Calculated properties

At the r²SCAN level, RuFe5 (space group C2/m, no. 12) shows a formation energy per atom of 0.01 eV atom⁻¹.
At the r2SCAN+rVV10 level, MoSnTe4 (space group Pmmn, no. 59) shows a formation energy per atom of -0.04 eV atom⁻¹.
According to HSE, NbTa5S6 (space group P-31m, no. 162) has a formation energy per atom of -0.86 eV atom⁻¹.
At the r²SCAN level, BeNa2GeSe3S (space group P1, no. 1) shows a formation energy per atom of -0.93 eV atom⁻¹.
According to OFR2, GaAl5N5As (space group Cm) has a formation energy per atom of -1.04 eV atom⁻¹.
According to HSE, InGaAl2P2Sb2 (space group P2) has a formation energy per atom of -0.34 eV atom⁻¹.
At the GGA-PBEsol level, BaSrLa4Ca2O10 (space group I422) shows a formation energy per atom of -3.03 eV atom⁻¹.
At the BEEF-vdW level, TiNb2TaC4 (space group P3m1, no. 156) shows a formation energy per atom of -0.21 eV atom⁻¹.
According to rev-vdW-DF2, ZnCaGeH (space group P4/nmm, no. 129) (remark: doubtful: it includes the strain energy of another functional's geometry) has a formation energy per atom of -0.44 eV atom⁻¹.
According to PET-OMat-S (machine-learned potential), TiSrBaSe4 (space group P21/m, no. 11) has a formation energy per atom of -1.66 eV atom⁻¹.
According to HSE, MoNb3CN2 (space group Imm2, no. 44) has a formation energy per atom of -0.80 eV atom⁻¹.
According to AM05, SnCdAg2S2Se2 (space group C2, no. 5) has a formation energy per atom of -0.31 eV atom⁻¹.
At the HSE level, Al2Pt3Mo (space group P4/mmm, no. 123) shows a formation energy per atom of -0.82 eV atom⁻¹.
At the LDA level, AgZnScY (space group F-43m, no. 216) shows a formation energy per atom of -0.34 eV atom⁻¹.
According to SCAN+rVV10, SrBaLi2Sb2 (space group P-4m2, no. 115) has a formation energy per atom of -0.87 eV atom⁻¹.
According to r²SCAN, Zn2Sn2AsBiSb2 (space group C2, no. 5) has a formation energy per atom of -0.10 eV atom⁻¹.
At the GGA-PBEsol level, AlB2-type Ga2Ba shows a formation energy per atom of -0.49 eV atom⁻¹.
According to r²SCAN, La2Ba2Te3S (space group Cm, no. 8) has a formation energy per atom of -2.04 eV atom⁻¹.
At the GGA-PBEsol level, VNbB2 (space group Pmc21, no. 26) shows a formation energy per atom of -0.82 eV atom⁻¹.
At the HSE level, SrLa (space group P-3m1) shows a formation energy per atom of 0.07 eV atom⁻¹.
At the HSE level, AlLuO3 (space group R3c, no. 161) (remark: doubtful: it includes the strain energy of another functional's geometry) shows a formation energy per atom of -3.43 eV atom⁻¹.
At the HSE level, HgV3 (space group Pm-3n, no. 223) (remark: doubtful) shows a formation energy per atom of 0.14 eV atom⁻¹.
According to GGA-PBEsol, RhLu2MgO6 (space group R-3, no. 148) has a formation energy per atom of -2.51 eV atom⁻¹.
According to r²SCAN, WHf2B2 (space group P4/mbm, no. 127) has a formation energy per atom of -0.61 eV atom⁻¹.